Calculated properties

the gas-phase dissociative ionization e⁻ + HfCp2H2 → HfCp2H⁺ + H + 2 e⁻ was studied in PBE0-D3(BJ)//ωB97X-D3(BJ) (remark: not checked against measurements), where its thermochemical threshold at 0 K equals 8.67 eV. the gas-phase oxidative addition Ir(EtCp) + H2 → IrH2(EtCp) was studied in PW6B95-D3(BJ) on a saddle from the learned potential OrbMol-v2 (remark: not checked against measurements; DFT didn't confirm this saddle; strong spin-orbit coupling is left out), where its transition-state electronic energy relative to the separated reactants (triplet path) equals 0.0 kJ/mol. An O atom (bonded to 2 Ga and 1 Zn; 3.80 Å from the defect) at an O vacancy (charge 0; the missing O was bonded to 1 Ga and 2 Zn; nearest metals Zn at 1.3 Å, Ga at 1.8 Å, Zn at 2.8 Å, Ga at 3.0 Å and Zn at 3.1 Å) in Ga-Zn-O in the amorphous phase (Ga:Zn at. ratio 2:1) was studied in LAK on r²SCAN geometries (remark: such values missed their lab check; a learned potential made the glass; includes a lasting rearrangement of the glass), where its oxygen-17 quadrupolar coupling C_Q equals 4.37 MHz. the dissociation of adsorbed SiBrCl3 to adsorbed SiBrCl2 and Cl on Sc/Si-terminated ScSi(010) (unit cell with c < a < b) was studied in harmonic transition-state theory on RPBE//rev-vdW-DF2 (remark: the program warned about an electronic state; it probably has a faster way to split; no saddle, as the path falls straight to the products; a reactant or product has no intact minimum), where its log10 of the reverse rate constant in s⁻¹ at 300 °C, per site at unit coverages equals -16.8. A vacancy of O next to a vacancy of O in InGaZnO4 (P2/m) (with its cations ordered, in its lowest form at each charge) was studied in DFT-HSE06 (remark: not checked against measurements), where its relaxation volume of the defect with charge 0 equals -10.6 Å³, its rate of change of formation energy with (001) in-plane biaxial tensile strain at charge 0 equals 217 meV/% and its ∂E_form/∂ε for [100] uniaxial loading with free lateral relaxation, tensile strain positive, charge 0 equals 84 meV/%. Dicarbonyl(cyclopentadienyl)(ethyl)ruthenium adsorbed on a-TiO2 slab with 4.1 surface OH per nm² (1.46 nm² cell) was studied in optB88-vdW//r²SCAN+rVV10 (remark: not checked against measurements; one patch of a glass that a learned potential made), where its adsorption energy of the intact molecule, negative when bound equals -1.16 eV. the reaction C2H6* → 2 CH3* on Ni(111) was studied in optB88-vdW//rev-vdW-DF2 (remark: not checked against measurements), where its reaction energy for separately adsorbed reactants and products equals 0.27 eV. the gas-phase O-loss channel [TaO2Cl]⁺ → [TaOCl]⁺ + O was studied in ωB97M-V//ωB97X-D3(BJ) (remark: not checked against measurements), where its dissociation energy D_0 equals 4.33 eV. Within DFT-r2SCAN, Ta (Im-3m, no. 229) (in hydrostatic tension) is found to have an effective elastic constant of the slowest sound wave at a mean linear strain of 4% of 35.8 GPa and an effective elastic constant of the slowest sound wave at a mean linear strain of 6% of 26.9 GPa. Within LAK + Boltzmann transport with a constant mean free path, BaMgGe (P4/nmm, no. 129) (r2SCAN structure) (remark: not checked against measurements; its Fermi surface is small, so slight doping could change this greatly) is found to have a relative resistivity change in a transverse magnetic field (orbital effect, averaged over three axes, B times mean free path of 100 T nm) of 3.1 %, a relative resistivity change in a transverse magnetic field (orbital effect, averaged over three axes, B times mean free path of 1000 T nm) of 96 %, a longitudinal Lorentz-force magnetoresistance Δρ/ρ_0 (three-axis mean, B × mean free path = 100 T nm) of 0.86 % and a longitudinal Lorentz-force magnetoresistance Δρ/ρ_0 (three-axis mean, B × mean free path = 1000 T nm) of 6.6 %. the gas-phase dissociation InCl2(OMe) → InCl(OMe) + Cl was studied in ωB97M-V//ωB97X-D3(BJ) (remark: not checked against measurements), where its D_0 equals 3.73 eV. Within transition-state theory on optB88-vdW//r²SCAN+rVV10, the reaction CF3C2H4SH → C3H4F3S* + H* (by S-H scission, opening one of the surface's Si-O bonds) on methylated a-SiO2 representing SiOCH, with surface densities of 2.8 nm⁻² for Si-CH3 and 1.4 nm⁻² for OH (1.45 nm² cell, gas at 10 Pa) (remark: r2SCAN+rVV10 missed its lab check on sticking probabilities; one patch of a glass that a learned potential made; the product can fall back, so it assumes a further step that takes 1 s; the slab may have a lower form; with estimated vibrations) is found to have a base-10 logarithm of the per-site net rate in s⁻¹ at 150 °C, assuming no competing reactions of -17.0, a base-10 logarithm of the per-site net rate in s⁻¹ at 250 °C, assuming no competing reactions of -16.6, a base-10 logarithm of the per-site net rate in s⁻¹ at 350 °C, assuming no competing reactions of -16.2 and a base-10 logarithm of the per-site net rate in s⁻¹ at 450 °C, assuming no competing reactions of -16.0. A full inhibitor layer of 3-hexyne (bound by hexyne → C6H9* + ½ H2) on bare Mo(110) (1.54 nm² cell, 3.3 molecules per nm²) was studied in r²SCAN+rVV10, where its largest opening diameter after removal of the most weakly bound molecule equals 2.6 Å, its covered area fraction (van der Waals spheres) equals 0.96, its D_max of the openings in the layer equals 0.9 Å and its average height of each molecule's highest atom above the surface equals 4.7 Å. Within harmonic transition-state theory on RPBE//rev-vdW-DF2, the dissociation of adsorbed CH3CH2CH2CH3 into adsorbed CH3CH2CH2CH2 and H on the Ni/Si-terminated NiSi(111) surface is found to have a log10 of the reverse rate constant in s⁻¹ at 300 °C, per site at unit coverages of -5.2 and a common logarithm of the reaction probability per molecule striking the surface from the gas at 300 °C of -17.7. Within transition-state theory on rev-vdW-DF2//r²SCAN+rVV10 (no better than guessing on published processes), the initial uptake of bis(tert-butylimido)bis(dimethylamido)molybdenum after the inhibitor trimethoxy(propyl)silane (100 Pa; a layer with a one-molecule gap in each cell wherever it stays) on bare TiN(100) versus amorphous SiO2 with 4.1 OH per nm² (precursor at 10 Pa) (remark: this method missed its lab check on sticking probabilities; first steps on ideal surfaces, not a film's selectivity; one patch of a glass that a learned potential made; the slab has a lower form; this approach missed its lab check on selectivity; uptake on SiO2 may be too high; uptake on TiN(100) may be too high) is found to have a lg of the uptake rate on TiN(100) relative to that on SiO2, at 150 °C of 0.0, a lg of the uptake rate on TiN(100) relative to that on SiO2, at 250 °C of 0.0 and a lg of the uptake rate on TiN(100) relative to that on SiO2, at 350 °C of 0.0. Within ωB97M-V//PBE0-D3(BJ), the gas-phase reaction FeCl3 → FeCl2 + Cl (remark: unsure, as CCSD(T) disagrees) is found to have a bond strength as the dissociation enthalpy at T = 298 K of 210.0 kJ/mol, a ΔG_rxn at 298 K and 1 bar of 176 kJ/mol, a ΔG_rxn at 500 K and 1 bar of 153 kJ/mol and a ΔG_rxn at 700 K and 1 bar of 129 kJ/mol. w-AlN:B with B at 4.17% of cation sites ((0001) film at +2% biaxial strain, one quasi-random Al46B2N48 cell, uniform polarization reversal through the layered hexagonal structure) was studied in r²SCAN+rVV10 (remark: this method missed its lab check; real films switch at far lower fields), where its forward-switching intrinsic E_c, from the steepest gradient of the energy–polarization path equals 30.4 MV/cm and its E_c (intrinsic, max. path slope, backward) equals 30.4 MV/cm. The reaction [C5H13O2Si]* + Hf(NEtMe)4 → NEtMe* + [C5H13O2Si]Hf(NEtMe)3* (Hf(NEtMe)4 = tetrakis(ethylmethylamido)hafnium) at a full inhibitor layer of trimethoxy(propyl)silane (bound by Si(nPr)(OMe)3 + H* → SiC5H13O2* + CH4O; 2.5 per nm²) on a-HfO2 slab with 6.7 surface OH per nm² (1.19 nm² cell) was studied in HSE06-D3(BJ)//r²SCAN+rVV10 (remark: not checked against measurements; from a constrained structure, not a true saddle; one patch of a glass that a learned potential made), where its E_TS relative to the separated reactants equals 2.06 eV and its ΔE‡ (from the adsorbed state) equals 2.86 eV. Within r²SCAN+rVV10, the reaction O-H* + HfCl4 → O-HfCl3* + HCl (first ligand exchange) on hydroxylated monoclinic ZrO2(001), with 7.5 bridging OH per nm² (1.07 nm² cell) (remark: this method missed its lab check on barriers; a higher saddle may lie on the way; a lower path may exist; the saddle covers only a later part of the step) is found to have a transition-state energy relative to the adsorbed state of 1.21 eV, an E_TS relative to separated reactants of -1.54 eV and a reverse activation energy from the adsorbed products of 0.60 eV. the reaction Cu(CF3C(O)CC(CF3)O)(hfac)* → Cu(hfac)* + CF3C(O)CC(CF3)O* on Al-terminated θ-CuAl2(001) (hfac: hexafluoroacetylacetonate) was studied in rev-vdW-DF2 (remark: this method missed its lab check; the saddle has no imaginary mode on a rigid slab; the surface itself rearranges; further bonds break past the saddle), where its activation energy from the adsorbed reactant equals 0.74 eV. Within PBEsol on r²SCAN+rVV10 geometries, rutile TiO2 with 2 Ga for Ti and 2 interstitial H in 8 formula units (lowest arrangement found, stress-free, space group P1, the ideal rutile cell's axes a ≤ b) (remark: this method missed its lab check) is found to have a high-frequency dielectric constant along a of 5.84, an optical dielectric constant along the b axis of 5.91 and a high-frequency dielectric constant along c of 6.93. Within ωB97M(2) with measured sublimation enthalpies, the reaction 1/2 [IrCl3]2(g) + 3/4 N2H4(g) → Ir(s) + 3/4 N2(g) + 3 HCl(g) (remark: the same calculation in ωB97M-V missed its lab check) is found to have an enthalpy of reaction at 298 K of -2.63 eV. Within dielectric-dependent range-separated hybrid r²SCAN, S-for-W substitution in a suspended 2H Janus WSSe monolayer (remark: such values missed their lab check) is found to have a charge-state transition level (0/+) referenced to the VBM of 0.50 eV, a charge-state transition level (0/+) under the CBM of 2.26 eV, a vacuum-aligned ε(+1/0) of -5.62 eV, a charge-state transition level (-/0) referenced to the VBM of 1.76 eV, a charge-state transition level (-/0) under the CBM of 1.00 eV and a vacuum-aligned ε(0/-1) of -4.36 eV. Within DFT-r2SCAN, Sn in an interstitial position in zinc-blende Si0.5Ge0.5 (an ordered alloy, in the lowest form on its migration path) (remark: a rival form or path lies close; not checked against measurements) is found to have a lowest principal value of the force dipole tensor at defect charge q = 0 (positive when it dilates the crystal) of 10.6 eV, an intermediate principal elastic dipole component, charge 0 (sign convention: positive = expansive) of 13.3 eV and a maximum eigenvalue of the elastic dipole tensor P_ij for q = 0 (positive = expansive) of 21.3 eV.